copper [Fm-3m], jump of one solute Ag atom into a neighboring Cu vacancy, 2.53 Å hop along (0, 0.5, 0.5) in fractional coordinates by r2SCAN + a wind-force scattering model (remark: this method missed its lab check) => electron-wind coefficient K, the wind's effective charge times the resistivity (negative if pushed along the electron flow) (current along the jump) -44 μΩ cm
gas-phase reaction Si2Cl6 → 2 SiCl3 by a collision-limit estimate on CCSD(T)//PBE0-D3(BJ) with Lindemann falloff (remark: not checked against measurements) => log10 of an upper bound on the rate constant in s⁻¹ (300 °C, in 100 Pa of N2) -9.7
dissociative electron attachment to gas-phase ZrO yielding O⁻ and Zr by r2SCAN-D4//ωB97X-D3(BJ) (remark: not checked against measurements; a ground state's spin is unsure; an atom's spin-orbit lowering may be too small) => thermochemical threshold energy at 0 K 6.46 eV
splitting of chemisorbed SiFI into adsorbed SiI and a fluorine adatom on Si-terminated CoSi2(111) by optB88-vdW//rev-vdW-DF2 (remark: the same calculation in rev-vdW-DF2 missed its lab check) => activation barrier from the adsorbed reactant 0.85 eV
low-density a-InGaZnO4 (ρ = 4.75 g/cm³), O atom (bonded to 2 In and 1 Ga; 3.30 Å from the defect) at an O vacancy (charge +2; the missing O was bonded to 3 In; nearest metals In at 2.4 Å, In at 2.6 Å, In at 2.9 Å, Zn at 3.1 Å and In at 4.0 Å) by r²SCAN (remark: not checked against measurements; a learned potential made the glass; without the cell's charged background, about 0.2 eV higher per unit of positive charge; with the core hole its sign may differ) => initial-state O 1s binding-energy shift (relative to its element's mean in the defect-free film) 0.48 eV, initial-state O 1s binding-energy shift (relative to the same atom without the defect) 0.41 eV
bare RuAl(110), C atom (in C8H24N4Ta; bonded to 3 H and N; one of 8 alike) of reacted Ta(NMe2)5 (split into C8H24N4Ta (on Al and Ru), C2H5N (on Al and Ru) and H (on Ru)), coverage 1.00 per nm² by r2SCAN+rVV10 (remark: other products may be lower) => shortest bond length C-H 1.09 Å, longest bond length C-H 1.11 Å, bond length C-N 1.46 Å, height above the adsorbate-free surface's top heavy atom 2.8 Å
clean tungsten (110) surface, tetrakis(ethylmethylamido)hafnium adsorbed on a full inhibitor layer of 3-hexyne (bound by hexyne → C6H9* + ½ H2; 3.4 per nm²), less one molecule per cell,, A = 1.48 nm² per cell by r2SCAN+rVV10 => shortest distance from the molecule's H to the surface's W 2.97 Å, height of the precursor's Hf above the undisturbed layer's top heavy atom 3.0 Å, net Bader charge of the adsorbed molecule -0.02 e
reaction Mo(N(CH3)2)3(NH2)* → Mo(HN(CH3)2)(N(CH3)2)2(NH)* on Mo/N-terminated β-Mo2N(001) by RPBE//rev-vdW-DF2 => activation barrier from the adsorbed reactant 1.39 eV